crystal  symmetry  case  theory  remark  result
alpha-gallium mononitride  -  defect pair of substitutional B on the Ga site and substitutional Mn on the Ga site (B_Ga–Mn_Ga), charge -1, spin 5/2, about C1 symmetry, nucleus: Ga with 4 N at 1.91 to 1.96 Å, 3.25 Å from the atom with the most spin  HSE  the isotropic part lacks core polarization  isotropic ⁶⁹Ga hyperfine coupling a 9.30 MHz; axial ⁶⁹Ga hyperfine coupling b (A∥ = a + 2b) 0.60 MHz
Se replacing a dangling-bond N atom whose three back-bonds go to Ga, near the SiO2/Al0.25Ga0.75N interface on the polar faces of Al0.25Ga0.75N  -  at a depth of 1.1 Å in Al0.25Ga0.75N, measured from interface 2 between its N face (000-1) and SiO2  HSE  one site in one model; the defect moves or rebonds away from this site  net spin moment (charge state +2) 0.00 μB; length of the Se atom's shortest bond, to O (charge state +2) 1.758 Å; intrinsic atomic orbital (IAO) charge of the Se atom (charge state +2) 0.56 e
monoclinic hafnium(IV) oxide  P2_1/c, no. 14  defect pair of substitutional N on the O site and the O vacancy (N_O–V_O), 4-fold Hf-coordinated O site (mean distance 2.20 Å) and 3-fold Hf-coordinated O site (mean distance 2.08 Å), total magnetic moment 1 μB for q = +2 and 0 μB for q = +1, metastable configuration for q = +2  HSE  one charge is never the lowest (negative U)  transition level above valence band (+2/+1) 0.82 eV; transition level below conduction band (+2/+1) 4.90 eV
amorphous In-Ga-Zn oxide (In:Ga:Zn = 2:1:3)  -  Ga atom (with a share of the trapped electrons; neighbours O at 1.86, 1.88 and 1.94 Å; nearest metal Zn at 2.53 Å; 1.56 Å from the defect) at an O vacancy (charge 0; the missing O was bonded to 1 Ga and 3 Zn; nearest metals Ga at 1.6 Å, Zn at 1.7 Å, Zn at 1.9 Å, Zn at 2.4 Å and Zn at 3.4 Å)  LAK on r2SCAN geometries  such values missed their lab check; a learned potential made the glass  quadrupole coupling C_Q of ⁷¹Ga 15.7 MHz; field-gradient asymmetry η 0.04
aqueous cleavage of the Si-O bond of Si(OH)-O at a corner of the cage Si4O6, whose other corners bear H (a cluster model of SiO2) by water (helped by H3PO4)  -  3 additional explicit water molecules, 1 M etchant, associative mechanism  ωB97M-V/C-PCM//B3LYP-D4  this method missed its lab check; the change with temperature is unreliable  log10 of the Eyring rate per bond in s⁻¹ (80 °C, 1 mol/L of etchant) 0.9; log10 of the Eyring rate per bond in s⁻¹ (160 °C, 1 mol/L of etchant) 1.2
amorphous In-Ga-Zn-O (In:Ga:Zn = 3:2:1)  -  In atom (with a share of the trapped electrons; neighbours O at 2.20, 2.26, 2.28 and 2.36 Å; nearest metal In at 2.95 Å; 1.86 Å from the defect) at an O vacancy holding one H (charge -1; as H on metal; the missing O was bonded to 1 In, 1 Ga and 1 Zn; nearest metals In at 1.9 Å, Ga at 2.0 Å, Zn at 2.4 Å, In at 2.5 Å and Ga at 3.0 Å)  HSE06 on r2SCAN geometries  such values missed their lab check, which had only other elements; a learned potential made the glass; it may ionize in a larger cell; metals trap two of the electrons, and in HSE06 such forms are almost never as stable as charge +1; includes a lasting rearrangement of the glass; the sign means little, as η is near 1  quadrupole coupling C_Q of ¹¹⁵In -236 MHz; field-gradient asymmetry η 0.96
adsorbate-free CoO(100)  -  reaction Co(CH3COO)* + CH3COOH(g) → Co(CH3COO)2* + H* (on O) at a top Co atom (originally bonded to 5 O), surface unit cell of 1.42 nm²  r2SCAN+rVV10  not checked against measurements  reaction energy of the ligand's uptake -1.49 eV
beryllium-doped Hf0.5Zr0.5O2 in the polar Pca2_1 phase, Be on 3.12% of cation sites with compensating V_O on 1.56% of O sites  -  (111) thin film, in-plane biaxial strain +2%, one Zr16Hf15BeO63 quasirandom supercell, homogeneous ferroelectric switching along the Pbcm path in which O²⁻ penetrates the cation planes  r²SCAN  not checked against measurements  switching barrier 169.1 meV per formula unit; energy of the reversed state relative to the start, with the dopants left in place 2.2 meV per formula unit; spontaneous polarization (half the charge switched along c) 76.7 μC/cm²
germanium-I  -  Mn interstitial (Mn_i), at the measured lattice, charge +1, spin 2, about C3v symmetry, nucleus: Ge with 4 Ge at 2.44 to 2.45 Å, 6.32 Å from the atom with the most spin, mean of 6 alike  r2SCAN on HSE06 geometries  the isotropic part lacks core polarization  isotropic ⁷³Ge hyperfine coupling a 1.90 MHz; axial ⁷³Ge hyperfine coupling b (A∥ = a + 2b) -0.05 MHz
SrVO3(001)/wz-GaN(0001)/SrVO3(001) heterostructure in short circuit with SrO electrode termination at both interfaces  -  8 cation planes thick, cubic perovskite SrVO3 strained to fit the film, abrupt single-domain model, at the interface that the polarization points toward  r2SCAN+rVV10  not checked against measurements; an electrode reconstructed  areal density of contacts from the film's N to the electrode's Sr 2.3 per nm²; shortest length of contacts from the film's N to the electrode's Sr 3.12 Å; mean length of contacts from the film's N to the electrode's Sr 3.12 Å
an N vacancy with added 2 H near the interface of Si3N4 on the polar faces of GaN  -  1.5 Å into the amorphous Si3N4 from interface 1, the Ga face, (0001), of GaN against Si3N4  r²SCAN  one site in one model; shallow levels aren't counted; the passivant doesn't stay bonded at the defect; the defect moves or rebonds away from this site  stable charge with the Fermi level at the VBM of GaN 3 e; stable charge with the Fermi level at the CBM of GaN -1 e
W(110) (clean surface)  -  Al atom (bonded to 3 Cl, and to 3 W of the surface) of intact adsorbed AlCl3, coverage 0.88 × 10¹⁴ cm⁻²  r2SCAN+rVV10  at best metastable, as a reacted form is lower  shortest bond length Al-Cl 2.10 Å; longest bond length Al-Cl 2.26 Å; shortest bond length Al-W (to the surface) 2.70 Å; longest bond length Al-W (to the surface) 2.94 Å; height above the adsorbate-free surface's top heavy atom 2.4 Å
cubic NbC (columbium carbide)  Fm-3m, no. 225  shear plane (110), shear direction [1-10], remaining stresses zero  r²SCAN  -  distance between the Nb-C neighbours that the load stretches most (at 0% shear strain) 2.241 Å; distance between the Nb-C neighbours that the load stretches most (at 1.4% shear strain) 2.257 Å; distance between the Nb-C neighbours that the load stretches most (at 3.5% shear strain) 2.283 Å; distance between the Nb-C neighbours that the load stretches most (at 7% shear strain) 2.330 Å
gas-phase ligand exchange Ni(Me-amd)2 + AlH3 → NiH(Me-amd) + AlH2(Me-amd)  -  Me-amd: N,N'-dimethylacetamidinate  PW6B95-D3(BJ)//ωB97X-D3(BJ)  not checked against measurements  transition-state enthalpy at 298 K (relative to the separated reactants, triplet path, step 2 of 2) -158.8 kJ/mol
zinc-blende CdTe  F-43m  P on Te's site next to interstitial H, charge 0, C3v symmetry, local vibrational mode: the 4th highest of 4  r²SCAN  the structure may be metastable in r2SCAN  harmonic wavenumber 195 cm-1; harmonic wavenumber (D in place of the defect's H) 193 cm-1
amorphous ternary oxide containing gallium and zinc in a mole ratio of 5 to 1  -  O atom (of a hydroxyl; neighbours Ga at 2.06 Å (which has 6 O), Zn at 2.07 Å (4 O), Ga at 2.25 Å (5 O); H at 0.971 Å; 0.97 Å from the defect) at interstitial H (charge +1; as a hydroxyl; nearest metals Ga at 2.3 Å, Zn at 2.3 Å, Ga at 2.6 Å, Ga at 2.7 Å and Ga at 2.8 Å), spectrum broadened by 1 eV, photon energies calibrated using the experimental ZnO peak  LAK with a full core hole on r2SCAN geometries  such values missed their lab check; a learned potential made the glass; includes a lasting rearrangement of the glass  onset of the O K-edge absorption (where the cross-section reaches 0.25 Mb) 533.43 eV; centroid of the O K-edge absorption (over 528 to 548 eV) 539.28 eV; peak energy of the O K-edge absorption (1st of 2 peaks) 535.6 eV; peak energy of the O K-edge absorption (2nd of 2 peaks) 540.3 eV
cubic OsSi (osmium monosilicide)  Pm-3m, no. 221  unsupported 0.42-nm-thick nanosheet with (110) faces, made, number of atomic layers N = 2  PBEsol on rescaled r2SCAN geometries  this method missed its lab check on elements' work functions  work function 5.22 eV
adsorbate-free In0.5Ga0.5As(110)  -  etch step *GaBr + HBr(g) → *GaBr-Br + H (on 1 As), where Br is shared with Ga (HBr splitting its H-Br bond; once the site has reacted with 1 HBr), 1.46 nm² supercell  r2SCAN+rVV10  not checked against measurements; a barrierless path may exist; a higher saddle may lie on the way; the alloy is an ordered stand-in; the molecule first splits at other atoms; the saddle covers only a later part of the step  activation barrier (from the start of the path) 0.94 eV; transition-state energy (relative to the separated reactants) -0.50 eV
w-aluminium nitride  -  defect pair of substitutional Ca on the Al site and substitutional Mg on the Al site (Ca_Al–Mg_Al), charge 0, spin 1, about Cs symmetry, nucleus: Mg with 4 N at 2.00 to 2.06 Å, part of the defect, 3.3 Å from the atom with the most spin  PBEsol on HSE06 geometries  the ground state is unsure  quadrupole coupling eQVzz/h of ²⁵Mg 7.12 MHz; net spin on the atom (in its Voronoi cell) 0.002 electrons
chromium solute at the Σ11[1-10](113) symmetrical tilt grain boundary in face-centered cubic iridium  -  one solute per 0.86 nm² of boundary area  r²SCAN  only its sign was checked against measurements  Rice-Wang change in the work of separation per solute atom (negative if embrittling) (solute at its most stable site on either fracture surface) -0.15 eV; change in the work of separation per area (solute at its most stable site on either fracture surface) -0.03 J/m²
CH2CO adsorbed on the Si-terminated (011) surface of MnP-type RhSi (axes b < a < c) with 15.2 Si per nm² adsorbed beforehand  -  1.58 nm² surface supercell  optB88-vdW//rev-vdW-DF2  the same calculation in rev-vdW-DF2 missed its lab check on clean surfaces  adsorption energy (negative if bound) -1.96 eV; change in adsorption energy from the clean surface (positive if weaker) -0.33 eV
ligand redistribution WO2Cl2(g) + SiH2Cl2(g) → WH(O)2Cl(g) + SiHCl3(g)  -  -  ωB97X-D3(BJ)  -  W-H distance (new bond in the first product) 1.72 Å; W-H Mayer bond order (new bond in the first product) 0.97; Hirshfeld charge on the W in the first product 0.77 e; Si-Cl distance (new bond in the second product) 2.03 Å; Si-Cl Mayer bond order (new bond in the second product) 1.22; Hirshfeld charge on the Si in the second product 0.35 e
4H-SiC(000-1) terminated by one H per top-layer C atom, after adsorption of 6.1 HCl nm⁻²  -  surface unit cell of 0.98 nm²  r2SCAN+rVV10  a rebuilt layer, which a real surface needn't reach; from a provisional projection; on the hexagonally stacked one of this polytype's two terraces  mean ICOHP of the intact back bonds to Si before the modification (surface C bonded to 1 H of the added atoms) -7.23 eV; mean ICOHP of the intact back bonds to Si after the modification (surface C bonded to 1 H of the added atoms) -7.43 eV
α-quartz SiO2  P3221  Al on Si's site next to interstitial Li, charge +1, spin 1/2, about C1 symmetry, nucleus: O with 1 Si at 1.69 Å and 1 Al at 1.82 Å, with the most spin  r2SCAN on HSE06 geometries  HSE06, which gave the structure, may spread the hole too far; in a test radical the isotropic part was over 25% off the all-electron value  isotropic ¹⁷O hyperfine coupling a -70.5 MHz; axial ¹⁷O hyperfine coupling b (A∥ = a + 2b) -92.5 MHz
amorphous ternary oxide containing gallium and zinc in a mole ratio of 1 to 5  -  O atom (bonded to 1 Ga and 3 Zn at 1.84 to 2.32 Å), pristine, quenched model 3  r2SCAN with semicore states  such values missed their lab check; a learned potential made the glass  quadrupole coupling C_Q of ¹⁷O 4.27 MHz
amorphous In-Zn oxide (In:Zn = 2:1)  -  11 O atoms (those within 4 Å of the defect) at interstitial H (charge -1; as H on metal; nearest metals Zn at 1.7 Å, In at 2.0 Å, Zn at 2.5 Å, In at 3.1 Å and In at 3.3 Å)  r²SCAN  not checked against measurements; a learned potential made the glass; usually not the lowest form at this charge; includes a lasting rearrangement of the glass; without the cell's charged background, about 0.2 eV higher per unit of positive charge  mean initial-state O 1s binding-energy shift (relative to the same atoms without the defect) -0.07 eV
amorphous ternary oxide containing indium and gallium in a mole ratio of 1 to 1  -  In atom (with a share of the trapped electrons; neighbours O at 2.10, 2.13, 2.15 and 2.18 Å; nearest metal In at 2.93 Å; 1.54 Å from the defect) at an O vacancy with one H 3.7 Å away (charge -1; as H on metal; the missing O was bonded to 1 In and 2 Ga; the metals nearest to the vacant site are In at 1.5 Å, In at 2.0 Å, In at 2.4 Å, In at 3.3 Å and Ga at 3.3 Å)  r²SCAN  a learned potential made the glass; it may ionize in a larger cell; metals trap two of the electrons, and in HSE06 such forms are almost never as stable as charge +1  gain of s electrons in the atom's sphere (relative to the same atom without the defect) 0.05
clean (110) surface of GaAs strained in-plane by +1.5%  -  reaction AsH3(g) → AsH2* + H* (dissociative adsorption; AsH2 goes to the Ga atom and H to the As atom) at two bonded surface atoms (bare Ga and bare As), surface cell area 1.39 nm²  r2SCAN+rVV10  not checked against measurements  adsorption energy before reaction (negative if bound) -0.66 eV; reaction energy (from the separated reactants to the product) -0.77 eV
zinc-blende boron nitride  -  B antisite on the N site (B_N), charge +1, spin 1/2, about Cs symmetry, nucleus: B with 4 N at 1.55 to 1.59 Å, 3.85 Å from the atom with the most spin  PBEsol on HSE06 geometries  the ground state is unsure  isotropic ¹¹B hyperfine coupling a 7.16 MHz; axial ¹¹B hyperfine coupling b (A∥ = a + 2b) 2.02 MHz; quadrupole coupling eQVzz/h of ¹¹B 0.49 MHz; net spin on the atom (in its Voronoi cell) 0.015 electrons
interfacial Si dangling bond (O₂Si back-bonds) at the Si(001)/SiO2 interface, structural model 2  -  0.9 Å into the amorphous SiO2 from interface 1, total charge 0, reaction: Si-F + H2O → Si-OH + HF  r²SCAN  one path at one site in one model; not checked against measurements  energy of the initial state relative to the neutral passivated site alone and H2O in the gas -0.26 eV; energy of the transition state relative to the neutral passivated site alone and H2O in the gas 1.07 eV
gas-phase abstraction by OH from the iridium dicarbonyl Ir(EtCp)(CO)2, yielding Ir(cyclo[C(CH2CH2)CHCHCHCH])(CO)2 and H2O  -  -  ωB97X-D3(BJ)  -  activation entropy at 298 K and 1 bar (from separated reactants, doublet path) -147.9 J/(mol K); zero-point contribution to the activation enthalpy (from separated reactants, doublet path) -5.8 kJ/mol
V_N + 2H defect close to the Al2O3/Al0.25Ga0.75N(0001) interface  -  at a depth of 1.5 Å in Al0.25Ga0.75N, measured from interface 1 between its Ga face (0001) and Al2O3  HSE  one site in one model; this method missed its lab check  transition level above valence band of Al0.25Ga0.75N (+1/-1) 3.02 eV